Computed values

Crystal & Symmetry & Method & ΔE_f [eV/atom] \\
\hline
Ga₂Al₄O₉ & C2/m, monoclinic & r2SCAN meta-GGA & -2.89 \\
beta-AgVO3 & Cm & r2SCAN meta-GGA & -1.85 \\
rock-salt mercury polonide & - & r2SCAN meta-GGA & 0.02 \\
Ba2Sb2O7 & Imma & r2SCAN meta-GGA & -2.24 \\
HfSe & Pnma, orthorhombic & r2SCAN meta-GGA & -1.25 \\
BiInSe₃ & P2₁/m, monoclinic & r²SCAN+rVV10 & -0.55 \\
HgCdSeS & R3m & r²SCAN+rVV10 & -0.48 \\
FeNi₄ & P4/mmm, tetragonal & r2SCAN meta-GGA & -0.10 \\